Formula	Symmetry	Case	Theory	Remark	Result
InBi4Se7	P-3m1, No. 164	under biaxial strain of +2% in the (0001) plane	r2SCAN+D3(BJ)	doubtful: the average over energy may be far from the value at the Fermi level itself, and can even change the other way	density of states within about 0.4 eV of the Fermi energy 0.245 states/eV per atom
CoPd2Zn	P4mm, No. 99	under biaxial strain of -0.75% in the (001) plane	MVS	-	density of states within about 0.2 eV of the Fermi energy 0.617 states/eV per atom; ⟨vF⟩ 3.721 10⁵ m/s; spin polarisation of the electronic states near the Fermi level -47.24 %; highest spin moment of any atom 1.935 Bohr magnetons
PdIn	Pm-3m	-	rSCAN	-	volume per atom 17.5 Å3/atom
Rh6CuNiAl4	I4/mmm, No. 139	under biaxial strain of +2.4% in the (001) plane	r²SCAN	-	density of states within about 0.4 eV of the Fermi energy 0.511 states/eV per atom; spin polarisation of the electronic states near the Fermi level -23.75 %; highest spin moment of any atom 1.074 Bohr magnetons
KScSSe	R3m, No. 160	-	RPA@r2SCAN	doubtful: it includes the strain energy of another functional's geometry	ΔEf -1.97 eV atom⁻¹
Mg3Y3RhCuZn	P-62c, No. 190	-	PET-MAD-S 1.6 (machine-learned potential)	-	volume per atom 21.4 Å3/atom
Co2AgSb4	R-3m	-	PET-OMat-S (machine-learned potential)	-	bulk modulus B0 86 GPa
Zn6STe5	P3m1, No. 156	-	r2SCAN50	-	computed VBM–CBM gap 3.85 eV